First-principles data

| Formula | Symmetry | System | Theory | Remark | Result |
|---|---|---|---|---|---|
| Rh_i in a-SiBCN:H (8% H) | - | charge state q = +1, electron chemical potential at midgap, average over the cells' most stable sites | r2SCAN | not checked against measurements; the glass is a bond-switching model; the guest binds to a flaw of the glass in some cells; charge or spin leaves the guest in some cells; an electronic state is unsure; the glass settled further in some cells | heat of solution relative to bulk Rh 0.16 eV; dissolution energy with respect to a free Rh atom -5.24 eV |
| Ni2Al3 | P-3m1 | Cr on Ni's site | RPBE on r²SCAN geometries | not checked against measurements | solution energy of Cr relative to bulk Cr and bulk Ni 2.32 eV |
| molybdenum mononitride | Pnma | Hf at the Mo position | PBEsol on r²SCAN geometries | not checked against measurements; the perfect host can distort, which makes this less sure | solution energy of Hf relative to bulk Hf and bulk Mo -2.02 eV |
| NiSi2 | Fm-3m | Ga on Ni's site, rich limits set by the pure elements or spontaneous vacancies, ignoring other compounds | PBEsol on r²SCAN geometries | not checked against measurements | heat of solution of bulk gallium at the Ni-rich limit 3.44 eV; heat of solution of bulk gallium at the Si-rich limit 2.09 eV |
| titanium monosilicide | Pnma | Co at the Ti position | optB86b-vdW on r²SCAN geometries | not checked against measurements | solution energy of Co relative to bulk Co and bulk Ti 2.30 eV |
| N3Nb4 | I4/mmm | Fe at the N position, lowest-energy inequivalent site | optB86b-vdW on r²SCAN geometries | not checked against measurements | Fe impurity formation energy, referenced to bulk Fe and N2 5.49 eV |
| TiSi2 | Cmcm | He trapped at a vacancy of Ti, He next to 10 Si, including the vacancy's formation, He taken from He gas, removed Ti referred to the pure element | PBEsol on rescaled r²SCAN geometries | not checked against measurements | dissolution energy neglecting zero-point vibrations 3.97 eV; solution energy including r2SCAN zero-point energy 4.07 eV |
| rhodium silicide | Pnma | Ir interstitial | optB86b-vdW on r²SCAN geometries | not checked against measurements; it pushes an atom of Rh off its site | heat of solution of Ir from bulk iridium 2.77 eV |
| dititanium nitride | P4_2/mnm | Zr at the Ti position, chemical potentials bounded by the elemental phases or spontaneous vacancy formation, competing compounds not considered | RPBE on r²SCAN geometries | not checked against measurements | heat of solution of bulk zirconium at the Ti-rich limit 0.50 eV; heat of solution of bulk zirconium at the N-rich limit -1.27 eV |
| tantalum mononitride | P-6m2 | S interstitial, ground-state site, kick-out geometry with S on the N site, S neighbors: 6 Ta and 4 N, matrix N shifted off-lattice, S source: H2S, by-product: H2 | RPBE on rescaled r²SCAN geometries | not checked against measurements; the small cell strains the interstitial, raising its energy | dissolution energy neglecting zero-point vibrations 6.78 eV; solution energy including r2SCAN zero-point energy 6.74 eV |
| niobium trialuminide | I4/mmm | Hf at the Nb position | r2SCAN | not checked against measurements | solution energy of Hf relative to bulk Hf and bulk Nb 0.43 eV |
| an extra Mo atom in amorphous HfAl2O5 | - | charge +5, Fermi level at mid-gap, mean over cells' lowest sites | r2SCAN | not checked against measurements; a learned potential made the glass | dissolution energy with respect to a free Mo atom -2.44 eV |
| TaC | Fm-3m | Be on Ta's site, rich limits set by the pure elements or spontaneous vacancies, ignoring other compounds | optB86b-vdW on r²SCAN geometries | not checked against measurements | heat of solution of bulk beryllium at the Ta-rich limit 2.04 eV; heat of solution of bulk beryllium at the C-rich limit 1.45 eV |
| metallic rhodium | Fm-3m | Sb on a lattice site | RPBE on r²SCAN geometries | not checked against measurements | heat of solution of Sb from bulk antimony -0.45 eV |
| CNTi2 | I4_1/amd | Be at the C position, chemically ordered alloy | optB86b-vdW on r²SCAN geometries | not checked against measurements | Be impurity formation energy, referenced to bulk Be and diamond 3.10 eV |
| amorphous MgSiO3 with one added Rh atom | - | charge state q = +1, electron chemical potential at midgap, average over the cells' most stable sites | PBEsol on r²SCAN geometries | not checked against measurements; a learned potential made the glass; the glass settled further in some cells; this method may prefer other sites | heat of solution relative to bulk Rh 3.12 eV; dissolution energy with respect to a free Rh atom -3.55 eV |
| one extra Ti atom in 7% F fluorosilicate glass (SiOF) | - | charge state q = +2, electron chemical potential at midgap, average over the cells' most stable sites | PBEsol on r²SCAN geometries | not checked against measurements; the glass is a bond-switching model | heat of solution relative to bulk Ti 2.23 eV; dissolution energy with respect to a free Ti atom -3.59 eV |
| IrO2 | P42/mnm | interstitial Au | PBEsol on r²SCAN geometries | not checked against measurements | heat of solution of Au from bulk gold 7.14 eV |
| diniobium nitride | P-31m | Mg at the Nb position, chemical potentials bounded by the elemental phases or spontaneous vacancy formation, competing compounds not considered | PBEsol on r²SCAN geometries | not checked against measurements | heat of solution of bulk magnesium at the Nb-rich limit 1.28 eV; heat of solution of bulk magnesium at the N-rich limit -0.32 eV |
| an extra Cr atom in hydrogenated amorphous silicon nitride (SiN:H) with 20% H | - | charge +1, Fermi level at mid-gap, mean over cells' lowest sites | PBEsol on r²SCAN geometries | not checked against measurements; the glass is a bond-switching model; the guest binds to a flaw of the glass in some cells | heat of solution relative to bulk Cr 2.03 eV; dissolution energy with respect to a free Cr atom -2.72 eV |
| an extra Ge atom in amorphous Ta2N | - | relaxed from the largest voids, mean over sites | r2SCAN | not checked against measurements; a learned potential made the glass; the glass settled further at some sites | heat of solution relative to bulk Ge -0.30 eV |
| NbSi2 | P6222 | Ag on Si's site | PBEsol on r²SCAN geometries | not checked against measurements | solution energy of Ag relative to bulk Ag and bulk Si 2.23 eV |
| amorphous Ta50N32O18 with one added Sb atom | - | atom relaxed after insertion at the largest voids, unweighted mean over sites | PBEsol on r²SCAN geometries | not checked against measurements; a learned potential made the glass; the glass settled further at some sites | heat of solution relative to bulk Sb 0.86 eV |
| an extra W atom in hydrogenated amorphous silicon carbonitride (SiCN:H) with 39% H | - | charge +2, Fermi level at mid-gap, mean over cells' lowest sites | HSE06 on r²SCAN geometries | not checked against measurements; the glass is a bond-switching model; the glass settled further in some cells | dissolution energy with respect to a free W atom -1.91 eV |
| zirconium disilicide | Cmcm | Cl trapped at a vacancy of Si, lowest in energy of the symmetry-distinct Si sites, Cl coordination: 10 Si + 4 Zr, incl. vacancy formation relative to elemental Si, HCl reacting to give trapped Cl and free H2 | r2SCAN | not checked against measurements | dissolution energy neglecting zero-point vibrations 2.03 eV; E_sol (with ZPE) 2.01 eV |
| an extra Ru atom in hydrogenated amorphous silicon carbonitride (SiCN:H) with 21% H | - | charge 0, mean over cells' lowest sites | PBEsol on r²SCAN geometries | not checked against measurements; the glass is a bond-switching model; charge or spin leaves the guest in some cells; an electronic state is unsure; the guest binds to a flaw of the glass in some cells; the glass settled further in some cells; this method may prefer other sites | heat of solution relative to bulk Ru 0.88 eV |
| platinum | Fm-3m | Br trapped at a vacancy, Br neighboring 12 Pt, incl. vacancy formation, μ_Br from HBr with H2 as product | RPBE on rescaled r²SCAN geometries | not checked against measurements; run without spin, though r2SCAN would give the crystal moments | dissolution energy neglecting zero-point vibrations 3.41 eV; solution energy including r2SCAN zero-point energy 3.41 eV |
| iridium monosilicide | Pnma | Cr at the Ir position | optB86b-vdW on r²SCAN geometries | not checked against measurements | solution energy of Cr relative to bulk Cr and bulk Ir 1.06 eV |
| hafnium mononitride | Fm-3m | vanadium at the Hf position, chemical potentials bounded by the elemental phases or spontaneous vacancy formation, competing compounds not considered | RPBE on r²SCAN geometries | not checked against measurements | heat of solution of bulk vanadium at the Hf-rich limit 1.01 eV; heat of solution of bulk vanadium at the N-rich limit 0.25 eV |
| purple gold | Fm-3m | In at the Al position, chemical potentials bounded by the elemental phases or spontaneous vacancy formation, competing compounds not considered | r2SCAN | not checked against measurements | heat of solution of bulk indium at the Au-rich limit -0.10 eV; heat of solution of bulk indium at the Al-rich limit 0.63 eV |
| amorphous SiO2 network averaging 1/6 OH group per Si atom (model stoichiometry Si36O75H6) | - | one NO molecule, min.-energy site, 1 cell, d(center–nearest atom) = 3.09 Å in pristine glass, min. contact d(N···H) = 2.79 Å | r²SCAN+rVV10 | not checked against measurements; the glass is a bond-switching model; the search can miss sites where the gas takes an electron or reacts | incorporation energy E_inc (free-gas reference, negative means bound) -0.36 eV; E_sol(with ZPE) − E_sol(without ZPE) 0.03 eV |
| tungsten carbide | P-6m2 | Zr at the W position, chemical potentials bounded by the elemental phases or spontaneous vacancy formation, competing compounds not considered | RPBE on r²SCAN geometries | not checked against measurements; may not be converged with the cell's size | heat of solution of bulk zirconium at the W-rich limit 1.03 eV; heat of solution of bulk zirconium at the C-rich limit 0.62 eV |